DFT results

[vdW-DF3-opt2] Al2CaNi3 (P6/mmm, #191), Zr_Ca defect, 1 in 6: density of states within about 0.4 eV of the Fermi level = 0.497 states/eV per atom
[r²SCAN] CrMnNi4 (Amm2, #38) (remark: doubtful): density of states within about 0.4 eV of the Fermi level = 1.063 states/eV per atom, spin polarisation near the Fermi level = -27.84 %, largest spin moment on one atom = 3.217 μB
[r2SCAN+SOC] Ir2Sn3Ti3 (P-62m, #189), Sc_Ti defect, 1 in 9: density of states within about 0.4 eV of the Fermi level = 0.665 states/eV per atom
[r2SCAN+rVV10] Co7Nb3Ti3 (R3m, #160) (remark: doubtful): density of states within about 0.4 eV of the Fermi level = 1.051 states/eV per atom, spin polarisation near the Fermi level = -17.60 %, largest spin moment on one atom = 1.783 μB
[r2SCAN+SOC] Be6Nb8V (Pm), far pair: density of states within about 0.4 eV of the Fermi level = 0.920 states/eV per atom
[rev-vdW-DF2] Hf6N8Sc (Fm-3m, #225), V_Hf (q = 0) defect, 30-atom cell: density of states within about 0.4 eV of the Fermi level = 0.102 states/eV per atom
[r²SCAN] Ba2ScZrO6 (Fm-3m), neutral Zr interstitial, 30-atom cell: density of states within about 0.4 eV of the Fermi level = 0.098 states/eV per atom
[r²SCAN] CGe5Si2 (Cmm2, #35): density of states within about 0.4 eV of the Fermi level = 0.081 states/eV per atom
[HISS] Si4Sn3 (C2/m, #12), V_Si (q = 0) defect (site 2 of 4), 42-atom cell: density of states within about 0.4 eV of the Fermi level = 0.099 states/eV per atom
[HSE] Cu6InO8 (I4/mmm), S substituting for O, 1 in 16: density of states within about 0.4 eV of the Fermi level = 0.321 states/eV per atom
[r²SCAN] SrPd4Bi2 (I4/mcm), neutral Bi-on-Pd antisite, 28-atom cell: density of states within about 0.4 eV of the Fermi level = 0.466 states/eV per atom
[SOGGA11] Au9CuIn2 (P4/mmm, #123), Co_Au defect (site 4 of 4), 1 in 18: density of states within about 0.4 eV of the Fermi level = 0.430 states/eV per atom, spin polarisation near the Fermi level = -24.76 %, largest spin moment on one atom = 1.465 μB